MgIn8 (space group I4/mmm), (001)-oriented surface, 4.9 Å thick film
functional: WC
computed electronic band gap: 0.00 eV

AgF (space group P6_3/mmc)
functional: PET-MAD-S 1.6 (machine-learned potential)
E_form: -1.17 eV per atom
observed: AgF (NaCl type, Fm-3m): formation enthalpy -48.5 kcal/mol (298 K)

KTlS (space group P2_1/m), (100)-oriented surface, 5.6 Å thick film
functional: r²SCAN
E_vac − E_CBM: 1.61 eV

ε-InSe, point defect Mo_Se (site 1 of 2), substitution level 1/16
functional: r2SCAN+rVV10
unit-cell parameter a: 4.015 Å
c-axis lattice parameter: 16.36 Å
mean distance between the dopant and its 3 nearest neighbours: 2.853 Å
change in cell volume per atom: -3.044 %

Sc3Se2S2 (space group C2/m), (110)-oriented surface, 3.5 Å thick film
functional: r²SCAN
surface energy: 0.82 J/m^2

Mg2YPd3 (space group P4/mmm), Ca substituting for Y, 1 in 4
functional: r2SCAN+D3(BJ)-ATM+SOC
density of states N(E) averaged over approximately EF ± 0.4 eV: 0.383 states/eV per atom

ordered Cd0.4Zn0.6S0.8Se0.2 (space group I-4m2), (100)-oriented surface, 3.9 Å thick film
functional: HSE
computed minimum direct band gap: 3.282 eV

Ca5Zn2Sb (space group Fmmm), point defect v_Sb×, 32-atom host supercell
functional: r²SCAN
average displacement of first-nearest-neighbor atoms away from the defect site: 0.051 Å
largest displacement of a host atom: 0.229 Å

ZrNbNiP (space group P21/m), neutral Zr vacancy, 32-atom cell
functional: r²SCAN
density of states N(E) averaged over approximately EF ± 0.4 eV: 0.720 states/eV per atom

HfTiMnRh (space group P4mm), (110)-oriented surface, 8.7 Å thick film
functional: GGA-PBEsol
net magnetization: 0.22 μB/atom

FeIr2 (space group C2/m), (001)-oriented surface, 12.1 Å thick film
functional: r²SCAN
remark: not the ground state
computed electronic band gap: 0.00 eV

YHfCoAs2 (space group P6_3mc), (10-10)-oriented surface, 10.4 Å thick film
functional: GGA-PBEsol
remark: doubtful
workfunction: 3.59 eV

Ti2NbZn (space group P4/mmm), point defect Zn_Ti×, 32-atom cell, μi = μi(pure element)
functional: PET-OMat-S (machine-learned potential)
defect formation enthalpy ΔHf: 0.14 eV

PtPd8Zn2 (space group C2/m), (100)-oriented surface, 20.1 Å thick film
functional: r²SCAN
surface energy: 1.85 J/m^2

SrBiO3 (space group R3)
functional: SCAN0
computed largest gap near EF: 3.751 eV
computed electronic gap between occupied and empty levels: 3.751 eV

La2NiAl4Ge2 (space group I4/mmm)
functional: PET-OMat-S (machine-learned potential)
min. optical phonon freq. at Γ (imag. as negative): 68.36 cm-1

Co2AlSi2 (space group P-3m1), point defect Ir_Al, substitution level 1/6
functional: LDA
density of states N(E) averaged over approximately EF ± 0.4 eV: 0.476 states/eV per atom

Pt2Si3 (space group P6_3/mmc), point defect Cd_Pt, substitution level 1/12
functional: PET-MAD-S 1.6 (machine-learned potential)
ΔE_sub: 3.26 eV

Li2AgInCl6 (space group R3), point defect Sn_In, substitution level 1/4
functional: r²SCAN
total magnetic moment per cell: 1 μB
maximum site-projected spin moment: 0.284 μB

Ta2Rh2In, (001) film, about 8 Å thick (on the ordered crystal's own axes), with V for the outermost Ta
functional: MS-PBEl
net magnetization: 0.99 μB/atom

ordered Zr0.5Ti0.5SiO4 (space group Cm), point defect Nb_Ti, substitution level 1/4
functional: r2SCANh
computed largest gap near EF: 3.925 eV
computed electronic gap between occupied and empty levels: 0.000 eV
total magnetic moment per cell: 1 μB
maximum site-projected spin moment: 0.326 μB

Mg3Al2Si3O12 (space group Ia-3d), point defect Al_Si×, 80-atom host supercell
functional: LAK
total magnetic moment per cell: 1 μB
maximum site-projected spin moment: 0.102 μB

HfPd2P2 (space group P-3m1)
functional: r²SCAN
density of states N(E) averaged over approximately EF ± 0.4 eV: 0.537 states/eV per atom

Ca2Au4SO7 (space group P1), two dopants in close proximity
functional: vdW-DF3-opt1
remark: doubtful: it includes the strain energy of another functional's geometry
pair interaction energy E_int (negative values indicate attraction): -0.448 eV

ordered ZnSi0.5Ge0.5P2 (space group I-4)
functional: r²SCAN
E_form: -0.35 eV per atom

CaTiIrGa (space group F-43m)
functional: HSE
directionally averaged hole effective mass (harmonic mean): 0.849 mₑ
G_VRH: 52.38 GPa
Young's modulus E in the Hill approximation: 139.4 GPa
second-order elastic constant C11: 199.5 GPa
second-order elastic constant C12: 105.5 GPa
second-order elastic constant C44: 56.34 GPa

MgZn7S5Se3 (space group P3m1), Te substituting for S (site 5 of 5), 1 in 15
functional: r2SCAN+rVV10
remark: doubtful: it includes the strain energy of another functional's geometry
ΔE_sub: 1.24 eV

LaRhPdP2, (100)-oriented slab, ca. 8 Å thick, in the ordered crystal's own setting, outermost La sites occupied by Y
functional: LDA+U
workfunction: 4.64 eV

TaNi4Al5 (space group P4/mmm), (110) surface, 8.0 Å film
functional: SevenNet-l3i5 (machine-learned potential)
surface energy: 1.58 J/m^2

NbMoO4 (space group I-4m2)
functional: rMS-RPBEl
density of states N(E) averaged over approximately EF ± 0.2 eV: 0.263 states/eV per atom

wurtzite-stannite Ag2ZnGeS4
functional: HSE
computed minimum direct band gap: 1.897 eV
observed: Ag2ZnGeS4 (tetragonal, I-42m): band gap 2.5 eV

Mg2VI6 (space group C2/m)
functional: r2SCAN+D3(BJ)
average layer spacing d_avg: 6.871 Å